## Cd2Hg5Te7 (R3m)
Stillinger-Weber (force field) results
remark: without LO-TO splitting
top optical phonon: 198 cm-1

## NaAcSbH (P6̄m2, no. 187)
GGA-PBEsol results
elastic Debye temperature: 242.5 K

## BaMgLi₂V₂O₈ (P3̄, no. 147)
r²SCAN results
lowest optical phonon at the zone centre (negative if imaginary): 103.9 cm⁻¹

## AlB₃P₃As (Pm, no. 6)
MN12-SX results
computed band gap: 0.99 eV

## Ta₂W₂Ag (I4/mmm, no. 139), on the lattice of Ta2W2Ru
MACE-MPA-0 (machine-learned potential) results
remark: without LO-TO splitting
top optical phonon: 167 cm-1

## ordered HfS₁.₅Se₀.₅ (Pm, no. 6), -1.5% biaxial strain in the (100) plane
HSE06+D3 results
lowest optical phonon at the zone centre (negative if imaginary): 59.60 cm⁻¹

## BaAg₂SiS₃Se (P1, no. 1)
revTPSS results
mean electron mass: 0.25 m_e

## Ti₆Al₂N (P3̄m1, no. 164)
GGA-PBEsol results
bulk modulus: 135 GPa

## InGaAlN₃ (Cm, no. 8)
SevenNet-0 (machine-learned potential) results
remark: without LO-TO splitting
top optical phonon: 660 cm-1

## Ti₃Ga (I4/mmm, no. 139)
r²SCAN results
density of states within about 0.2 eV of the Fermi level: 0.850 states/eV per atom
mean Fermi velocity: 2.696 10⁵ m/s
Drude plasma energy (mean over directions): 3.599 eV
Drude plasma energy (in the basal plane): 4.106 eV
resistivity times mean free path, ρλ (mean over directions): 12.40 10⁻¹⁶ Ω m²
resistivity times mean free path, ρλ (in the basal plane): 9.835 10⁻¹⁶ Ω m²

## CsCaAs (P4/nmm, no. 129)
mBEEF results
volume: 38.2 Å³/atom

## Ca₃AlN (Pm3̄m, no. 221)
SevenNet-l3i5 (machine-learned potential) results
bulk modulus: 56 GPa